1. GeH(GeH<sub>3</sub>)<sub>2</sub>-H + H<sub>2</sub>O<sub>2</sub> reaction (Ge–H oxidation, aqueous, Ge cluster model), no further explicit waters, etchant at 1 mol/L, one-step oxidation: ωB97M-V/SMD//B3LYP-D4 (remark: this method missed its lab check; a closed shell was kept, though an open one is lower; probably too high, as this functional overestimates saddles with a long O-O bond) electronic energy of the transition state relative to the separated reactants (Ge-O forms, H-O forms, Ge-H breaks, O-O breaks and H transfer) 137.5 kJ/mol